We ran r2SCAN+rVV10 on amorphous As35Sb12Te53 (at.%) (remark: a learned potential made the glass; its conductivities tend to be high) and found that its Cahill-Pohl minimum thermal conductivity at 300 K is 0.25 W m⁻¹ K⁻¹, its κ_min (Cahill-Pohl, high-T limit) is 0.25 W m⁻¹ K⁻¹, its longitudinal acoustic velocity is 2.23 km s⁻¹ and its transverse speed of sound is 1.21 km s⁻¹.